Calculated properties

wurtzite AlN (#186), Sb_N center, charge -1, spin 1/2, about Cs symmetry, nucleus: Al with 3 N at 1.92 to 1.93 Å, 1 Sb at 2.41 Å and 2 Al at 2.61 to 2.63 Å, with the most spin
functional: HSE
quadrupole coupling eQVzz/h of ²⁷Al: -6.37 MHz
field-gradient asymmetry η: 0.32
net spin on the atom (in its Voronoi cell): 0.294 electrons
net s spin on the atom (in its PAW sphere): 0.035 electrons
net p spin on the atom (in its PAW sphere): 0.068 electrons
net d spin on the atom (in its PAW sphere): 0.023 electrons